DFT results

- Bi2STeI2 (Pm), sheet, 1 layer: rVV10 mean electron mass 0.24 electron masses
- La2 O6 Pd1 Sc1 (C2/m, #12), neutral oxygen-site vacancy (V<sub>O</sub>) (3-fold site), 30-atom cell, μ<sub>i</sub> = μ<sub>i</sub>(pure element): HSE06 (remark: doubtful: it includes the strain energy of another functional's geometry) defect formation energy 1.24 eV
- Ce1 Cs2 I6 (Fm-3m, #225), (111) face, d<sub>slab</sub> = 13.6 Å: PBEsol ionization potential 5.79 eV
- ordered Zr<sub>2</sub>Ga<sub>0.5</sub>Al<sub>0.5</sub> (P4/mcc, #124), neutral antisite zirconium on the aluminum sublattice (Zr<sub>Al</sub>), 24-atom simulation cell: r2SCAN+SOC density of states within about 0.4 eV of the Fermi level 0.906 states/eV per atom
- ScAg2Sb (P4/mmm): r2SCAN+SOC density of states within about 0.4 eV of the Fermi level 0.281 states/eV per atom
- Co1 In2 Sc3 (P4/mmm, #123): LDA density of states within about 0.4 eV of the Fermi level 0.718 states/eV per atom, spin polarisation near the Fermi level -3.01 %, largest spin moment on one atom 0.702 μB
- Li1 P1 Sr1 (P-6m2, #187), substitutional lutetium on the strontium site (Lu<sub>Sr</sub>), substitution level 1/8: PBEsol+D3(BJ) (remark: doubtful: it includes the strain energy of another functional's geometry) substitution energy 0.59 eV
- Hf1 S3 Se3 Ti1 Zr1 (R3, #146): CAM-B3LYP calculated band gap 3.55 eV
- In3Ga5P2As6 (P1), Si substituting for In (site 3 of 3), 1 in 6: PBEsol calculated gap between filled and empty levels 0.000 eV
- ordered In<sub>0.625</sub>Al<sub>0.375</sub>Sb (Pm, #6), neutral indium-site vacancy (V<sub>In</sub>) (site 3 of 5), 32-atom cell, μ<sub>i</sub> = μ<sub>i</sub>(pure element): r2SCAN+rVV10 (remark: doubtful) defect formation energy 2.59 eV
- Fe1 Nb2 O6 (C2/m, #12), (010) face, d<sub>slab</sub> = 5.6 Å: HSE06 mean distance to the nearest neighbour 1.864 Å, distance between the film's outermost nuclei 4.521 Å, shortest distance between two atoms 1.737 Å
- MgCdZn3Te5 (R3m): r2SCAN calculated smallest direct gap 1.456 eV
- CdHg3Te4 (P-4m2), neutral Te vacancy (next to 2 Cd and 2 Hg), 32-atom cell, from the pure elements: r2SCAN defect formation energy 2.24 eV
- B4 Ca1 V1 (P6/mmm, #191), substitutional niobium on the vanadium site (Nb<sub>V</sub>), substitution level 1/4: optB88-vdW density of states within about 0.4 eV of the Fermi level 0.330 states/eV per atom
- Al2 C1 Ti6, (111)-oriented slab, ~14 Å thick, indexed on the ordered crystal's axes: PBEsol lattice constant a 5.772 Å, mean distance to the nearest neighbour 2.246 Å, height between the outermost atoms 11.93 Å
- L12 TaIr3 (Pm-3m), Au substituting for Ir, 1 in 24: PBEsol lattice constant a 3.890 Å, mean distance from the doped site to its 12 nearest neighbours 2.782 Å, change in volume per atom 0.541 %
- Al3 Fe1 (P4<sub>2</sub>/mnm, #136): HSE06 volume 15.1 Å³ per atom
- Al1 Mn1 (Pm-3m, #221), substitutional bismuth on the manganese site (Bi<sub>Mn</sub>), substitution level 1/16: HSE06 substitution energy 3.17 eV
- Ca3 La2 (R-3m, #166), neutral calcium-site vacancy (V<sub>Ca</sub>) (next to 9 Ca and 3 La), 35-atom simulation cell: HSE06 density of states within about 0.4 eV of the Fermi level 1.052 states/eV per atom
- Pt5Al (Cmmm), Co substituting for Pt (site 1 of 3), 1 in 30: r2SCAN density of states within about 0.4 eV of the Fermi level 0.622 states/eV per atom, spin polarisation near the Fermi level -1.12 %, net spin moment of the cell 3.319 μB, largest spin moment on one atom 2.186 μB
- Nb1 S1 Se3 W1 (Pmn2<sub>1</sub>, #31), two-dimensional structure, 3-layer stack: rVV10 (remark: doubtful) work function 5.64 eV
- 211 MAX phase Ta<sub>2</sub>AlC, substitutional cadmium on the aluminum site (Cd<sub>Al</sub>), substitution level 1/8: HSE06 density of states within about 0.4 eV of the Fermi level 0.264 states/eV per atom
- Ca4 Hf1 N8 Nb3 (R-3m, #166), substitutional oxygen on the nitrogen site (O<sub>N</sub>) (next to 3 Ca and 3 Nb), x_O = 6.25%: PBEsol density of states within about 0.4 eV of the Fermi level 0.309 states/eV per atom
- Co1 Ti4 Zr1 (P4/mmm, #123): r2SCAN net moment 0.06 μB per atom